Computed values

With r2SCAN, we obtain for an In atom (bonded to 5 O; 3.98 Å from the defect) (the higher in shift of 2 such) at an O vacancy holding two H (charge 0; as two H on metals; the missing O was bonded to 3 In; nearest metals In at 2.0 Å, In at 2.4 Å, In at 2.5 Å, In at 2.6 Å and In at 3.1 Å) in amorphous In-Ga-Zn-O (In:Ga:Zn = 5:1:6) (remark: not checked against measurements; a learned potential made the glass; includes a lasting rearrangement of the glass; with the core hole its sign may differ) an initial-state In 1s binding-energy shift (relative to its element's mean in the defect-free film) of 0.56 eV and an initial-state In 1s binding-energy shift (relative to the same atom without the defect) of 0.05 eV.

Calculations on gaseous BMe2Br (name: bromodimethylborane) with r2SCAN-D4//ωB97X-D3(BJ) (remark: not checked against measurements; the ion is at best metastable) yield an adiabatic electron affinity of -0.05 eV and an anion vertical detachment energy of 0.81 eV.

Calculations on silicon in the core of the Σ = 19 (116)[1-10] symmetric tilt CSL boundary in bcc molybdenum (substituting for Mo, 3.27 solute atoms per nm²) with r2SCAN yield a shortest Si-Mo distance of 2.50 Å, a Bader charge of the Si solute of -0.64 e and an expansion normal to the boundary, relative to the clean one of -0.27 Å.

Calculations on the coincidence interface of tetragonal WSi2(110) with N-terminated TiN(111) (matched at 4:9 surface cells, rotated by 0.2°, TiN strained by 1.2% and 0.4%) with r2SCAN (remark: not checked against measurements; an idealized interface; a lower structure may exist) yield a work of cleaving inside the WSi2, leaving its interfacial layer attached of 4.50 J/m².

With HSE06 on r2SCAN geometries, we obtain for an O atom (bonded to 2 In, 1 Ga and 1 Zn; 2.97 Å from the defect) at an O vacancy holding two H (charge 0; as two H on metals; the missing O was bonded to 1 Ga and 3 Zn; nearest metals Zn at 1.7 Å, Zn at 1.9 Å, Zn at 2.5 Å, Ga at 3.1 Å and In at 3.4 Å) in amorphous form of InGaZnO4 (remark: such values missed their lab check; a learned potential made the glass) a quadrupole coupling C_Q of ¹⁷O of -1.58 MHz.

Calculations on the fragmentation of surface-bound Mo(NH)Br3 into surface-bound MoBr3 and NH on the (001) face of beta-Mo2N terminated by molybdenum and nitrogen with harmonic transition-state theory on rev-vdW-DF2 (remark: this method missed its lab check on barriers; the program warned about an electronic state; a reactant or product has no intact minimum) yield a log10 of the forward rate constant in s⁻¹ (200 °C) of 1.8, a log10 of the forward rate constant in s⁻¹ (300 °C) of 3.8 and a log10 of the forward rate constant in s⁻¹ (400 °C) of 5.2.

With r2SCAN with a full core hole, we obtain for an O atom (neighbours Zn at 1.98 Å (which has 4 O), Zn at 2.00 Å (4 O), Zn at 2.06 Å (4 O), In at 2.17 Å (5 O); 2.73 Å from the defect) at an O vacancy (charge 0; the missing O was bonded to 3 In; nearest metals In at 1.8 Å, In at 1.9 Å, In at 2.7 Å, Zn at 3.0 Å and Zn at 3.3 Å) in amorphous oxide of In and Zn in the atomic ratio 1:1 (1 eV broadening, energy scale calibrated to ZnO's measured peak) (remark: not checked against measurements; a learned potential made the glass) a peak cross-section of the O K-edge absorption (1st of 5 peaks) of 0.94 Mb, a peak cross-section of the O K-edge absorption (2nd of 5 peaks) of 1.02 Mb, a peak cross-section of the O K-edge absorption (3rd of 5 peaks) of 0.70 Mb, a peak cross-section of the O K-edge absorption (4th of 5 peaks) of 0.42 Mb and a peak cross-section of the O K-edge absorption (5th of 5 peaks) of 0.43 Mb.

Calculations on rutile-type TiO2 with 2 Ga and 2 Sb substituted on the Ti sublattice per 8-formula-unit cell (lowest arrangement found, stress-free, space group Cmmm) with r2SCAN+rVV10 (remark: not checked against measurements) yield a largest displacement of O from its ideal site of 0.02 Å.